Calculated properties

amorphous In-Ga-Zn-O (In:Ga:Zn = 2:3:1), O atom (bonded to 2 Ga and 1 Zn; 3.01 Å from the defect) at an O vacancy (charge 0; the missing O was bonded to 3 In; nearest metals In at 1.4 Å, In at 2.1 Å, In at 2.2 Å, Ga at 3.1 Å and Zn at 3.3 Å) by r2SCAN (remark: such values missed their lab check; a learned potential made the glass) -> ¹⁷O quadrupole coupling C_Q (eQV_zz/h) 5.72 MHz, quadrupolar asymmetry 0.11
reaction of HfCl4 with Si2Cl6 to form Hf(SiCl3)Cl3 and SiCl4 in the gas phase by ωB97M-V//ωB97X-D3(BJ) (remark: not checked against measurements) -> enthalpy of the singlet transition state relative to the separated reactants at 298 K 176.9 kJ mol⁻¹
amorphous In-Ga-Zn-O (In:Ga:Zn = 4:1:1), O atom (bonded to 1 In, 1 Ga and 2 Zn at 1.88 to 2.39 Å), defect-free, quenched sample 7 by HSE06 on r²SCAN geometries (remark: such values missed their lab check; a learned potential made the glass) -> ¹⁷O quadrupole coupling C_Q (eQV_zz/h) 2.56 MHz
HfSiO4 (#141), pair made of P on the Si site and P on the Si site, charge 0 by r2SCAN (remark: such values missed their lab check, which had only other elements) -> initial-state Hf 4f core-level binding energy shift relative to the pristine crystal for an atom 2.8 Å from the defect center -0.42 eV, initial-state Hf 4f core-level binding energy shift relative to the pristine crystal for an atom 3.6 Å from the defect center 0.06 eV, initial-state Hf 4f core-level binding energy shift relative to the pristine crystal for an atom 3.9 Å from the defect center -0.75 eV
CdTe (F-43m) with As on 3.12% of the Te sites (4.5×10²⁰ cm⁻³), periodic array of neutral dopants, at the undoped r2SCAN+rVV10 lattice, no spin-orbit coupling by r2SCAN (remark: not checked against measurements) -> hole–dopant coupling strength (RMS matrix element × cell volume, Δk = 0.48 Å⁻¹, 0.18 eV from the VBM) 74 eV Å³
amorphous phase of Ta3N5, one He atom, at one cell's bottleneck, in a ring of 4 Ta and 4 N atoms, centred 1.82 Å from the nearest atom of the undisturbed glass, closest contact He to N 2.04 Å by rev-vdW-DF2 on r²SCAN+rVV10 geometries (remark: not checked against measurements; a learned potential made the glass) -> gas permeation barrier, taken as the maximum insertion energy along the easiest path through the glass with respect to the free gas 1.79 eV, diffusion energy barrier ΔE_diff (top of the easiest pathway through the glass, with the lowest-energy site as zero) 1.53 eV
loss of one H atom from adsorbed H2O2 to the Mo(110) surface, leaving OOH* and H*, at an oxygen precoverage of 10.7 atoms per nm², 1.12 nm² cell by RPBE//rev-vdW-DF2 (remark: the layer has a lower arrangement that the search missed; only an estimate, as no saddle converged; the clean surface's value is doubtful) -> transition-state destabilization relative to the clean surface, both energies referenced to the gas (positive = less stable) 1.19 eV
HfN (#225), free-standing 2.93 nm thick (100) film, 13 atomic layers, 300 K, current along [011], by projection on atomic spheres by r2SCAN -> ballistic conductance projected onto layer 1 from the top (Hf + N), normalized to the total 7.1 %, ballistic conductance projected onto layer 2 from the top (Hf + N), normalized to the total 8.7 %, ballistic conductance projected onto layer 3 from the top (Hf + N), normalized to the total 7.2 %, ballistic conductance projected onto layer 4 from the top (Hf + N), normalized to the total 7.8 %, ballistic conductance projected onto layer 5 from the top (Hf + N), normalized to the total 7.7 %, ballistic conductance projected onto layer 6 from the top (Hf + N), normalized to the total 7.4 %
hydroxylated (-111) face of monoclinic-phase HfO2 with singly coordinated OH at 2.3 nm⁻² and bridging OH at 2.3 nm⁻², band of the antisymmetric Hf-O stretch of O bonded to two Hf (one mode per cell) at the reacting site after the step O-H* + Hf(OMe)4 → O-Hf(OMe)3* + MeOH, 1.3 nm² cell by rev-vdW-DF2 (remark: not checked against measurements; the product may have lower forms) -> out-of-plane IR intensity per cell 90 km/mol
thermal ALD cycle W(C6H6)2/purge/1,3-cyclohexadiene/purge for W growth on W(110), doses: 10 Pa for 2 s then 100 Pa for 10 s, with 5 s purges, chd: 1,3-cyclohexadiene by a mean-field microkinetic model on r²SCAN+rVV10//rev-vdW-DF2 (worse than guessing on published processes) (remark: this model missed its lab check; the model has no sink for the precursor's carbon, so any that stays limits growth; no growth of W, with solid WC favoured; that may be false, as this functional puts deposition too far uphill; the lack of growth may be false, as a ligand can't leave in the model) -> net W gain per ALD cycle at a substrate temperature of 100 °C 0.00 atoms/nm²
Zr–O bond cleavage in Zr(OH)3-OZr(OH)3 (a cluster model of ZrO2) by HF in aqueous solution, 4 further explicit waters, etchant at 1 mol/L, a path on which the metal first binds the new group by PBE0-D3(BJ)/SMD//B3LYP-D4 (remark: this method missed its lab check; includes the metal's uptake of water; the metal may hold too few waters; forms with a further bridge, which can be much lower, were left out) -> Gibbs energy change ΔG for forming the prereaction complex from the separated reactants at 25 °C -61.2 kJ mol⁻¹, relative Gibbs energy of TS1 (Zr-F formation, 25 °C, separated reactants taken as zero) -39.7 kJ mol⁻¹, Gibbs free energy of the first intermediate (bond intact, new non-water ligand on the metal) relative to the separated reactants at 25 °C -96.3 kJ mol⁻¹, ΔG(separated reactants → TS2) at 25 °C with 2 H transfers in TS2 -72.2 kJ mol⁻¹, ΔG of the second intermediate vs. separated reactants (bond intact, new ligand other than H2O on the metal, 25 °C) -105.6 kJ mol⁻¹, G_rel of the 3rd TS (2 H transfers, T = 25 °C, separated reactants as reference) -58.8 kJ mol⁻¹
HfO2/SiO2/Si(001), O atom (bonded to 4 Hf at 2.10 to 2.50 Å; 5.2 Å from the defect's centre; 3.1 Å into the amorphous HfO2 from the SiO2/HfO2 interface nearest the channel's upper face) at an O vacancy (charge 0; 4.5 Å into the amorphous HfO2 from the SiO2/HfO2 interface nearest the channel's upper face) in a stack by PBEsol ΔSCF on HSE06 geometries (remark: atoms' shifts narrowly missed their lab check; one small model of the interface; without the defect, a final state kept from drawing electrons into an empty level; a final state kept from drawing electrons into an empty level) -> O 1s CLS vs. the same atom with the defect absent 0.04 eV, initial-state contribution to the O 1s core-level shift relative to the same atom without the defect 0.04 eV, final-state component of the O 1s CLS vs. the same atom in the defect-free cell 0.00 eV
six-coordinate site of α-AlF3(01-12), reaction Al(CF3COO)2* + F* + CF3COOH(g) → Al(CF3COO)3* + HF(g) at a top Al atom (originally bonded to 6 F), 1.92 nm² cell by HSE06-D3(BJ)//r²SCAN+rVV10 (remark: not checked against measurements; a state may be metastable) -> energy change on ligand uptake 1.12 eV
wurtzite GaN (#186), pair made of Ca on the Ga site and P on the N site, net spin 1 μB at charge +2 and 0 μB at charge +1, in a metastable form at charge +2 by r2SCAN (remark: it has rearranged away from the named sites; one charge is never the lowest (negative U); one charge would lose its carrier to a band; such barriers missed their lab check, and real ones can be far lower) -> height of the crossing point above the initial-state minimum in the configuration coordinate diagram, hole capture at q = +1 0.38 eV
reaction Ni(CH3N(CH3)CH2C(CH3)O)* → Ni* + CH3N(CH3)CH2C(CH3)O* on Ni/Si-terminated NiSi(010) (axes b < a < c) by RPBE//rev-vdW-DF2 (remark: this method puts whole depositions too far uphill) -> ΔrE for separately adsorbed species -0.16 eV
gas-phase dissociation BBr3(NHMe2) → BBr3 + HNMe2 by PBE0-D3(BJ)//ωB97X-D3(BJ) (remark: not checked against measurements) -> dissociation energy at 0 K 1.47 eV